Calculated properties

An ordered monolayer of the carboxylic acid C5H10O2 (R-COOH → RCOO* + H*, R = butyl, H* on a surface anion) on Al2O3(0001) (α phase, clean surface) was studied in BEEF-vdW on rev-vdW-DF2 geometries (remark: this kind of calculation missed its lab check), where its coverage Γ of lowest E per molecule (tested at 2.56, 3.41 and 5.11) equals 3.41 molecules/nm².
Within BEEF-vdW on rev-vdW-DF2 geometries, an ordered monolayer of the sulfonic acid C4H10O3S (R-SO3H → RSO3* + H*, R = butyl, H* on a surface anion) on bare (010) facet of the β polymorph of Ga2O3 (remark: this kind of calculation missed its lab check) is found to have a coverage Γ of lowest E per molecule (tested at 1.46, 2.91 and 4.37) of 1.46 molecules/nm².
An ordered monolayer of the thiol C6H6S (R-SH → RS* + ½ H2, R = phenyl) on pristine (111) facet of Rh was studied in rev-vdW-DF2 (remark: this kind of calculation missed its lab check; at one density or more, a ring has leant over, and binds through its carbons), where its coverage Γ of lowest E per molecule (tested at 3.22, 4.02 and 4.6) equals 3.22 molecules/nm².
Within BEEF-vdW on rev-vdW-DF2 geometries, an ordered monolayer of the carboxylic acid C13H23F3O2 (R-COOH → RCOO* + ½ H2, R = 12,12,12-trifluorododecyl) on pristine (111) facet of Au (remark: this kind of calculation missed its lab check; without the herringbone reconstruction) is found to have a coverage Γ of lowest E per molecule (tested at 3.43, 3.92 and 4.58) of 3.43 molecules/nm².